{"formula": "Si(100)-(2×1) passivated with one H per dimer atom (two per dimer)", "case": "etch step (*Si)2(*SiH)SiH + HBr(g) → (*Si)2(*SiH)SiBr + H2(g) (HBr replacing H), 1.18 nm² cell", "xc": "transition-state theory on r2SCAN+rVV10", "remark": "this method missed its lab check on barriers", "log10 of the rate of crossing the barrier in s⁻¹ (from the gas at 1 Torr, per free site, 25 °C)": -13.2, "log10 of the rate of crossing the barrier in s⁻¹ (from the gas at 1 Torr, per free site, 250 °C)": -6.2, "log10 of the rate of crossing the barrier in s⁻¹ (from the gas at 1 Torr, per free site, 600 °C)": -2.4, "log10 of the rate constant of crossing the barrier in s⁻¹ (from the adsorbed state, 25 °C)": -6.2, "log10 of the rate constant of crossing the barrier in s⁻¹ (from the adsorbed state, 250 °C)": 1.7}
{"formula": "hydroxylated (101) surface of α-cristobalite SiO₂, 4.9 OH nm⁻², all single silanols", "case": "reaction O-SiH2(NHtBu)* + NH3 → O-SiH2(NH2)* + tBuNH2 (co-reactant's ligand exchange; following O-H* + SiH2(NHtBu)2 → O-SiH2(NHtBu)* + tBuNH2; the grafted Si is bonded to one O of the surface), 1.63 nm² cell", "xc": "transition-state theory on rev-vdW-DF2//r2SCAN+rVV10", "remark": "r2SCAN+rVV10 missed its lab check on barriers; a higher saddle may lie on the way; a lower path may exist; the products lie above the transition state", "log10 of the rate of crossing the barrier in s⁻¹ (from the gas at 1 Torr, per free site, 100 °C)": -2.4, "log10 of the rate of crossing the barrier in s⁻¹ (from the gas at 1 Torr, per free site, 200 °C)": -1.6, "log10 of the rate of crossing the barrier in s⁻¹ (from the gas at 1 Torr, per free site, 300 °C)": -1.2, "log10 of the rate of crossing the barrier in s⁻¹ (from the gas at 1 Torr, per free site, 400 °C)": -0.8, "log10 of the rate constant of crossing the barrier in s⁻¹ (from the adsorbed state, 100 °C)": 0.4, "log10 of the rate constant of crossing the barrier in s⁻¹ (from the adsorbed state, 200 °C)": 2.7}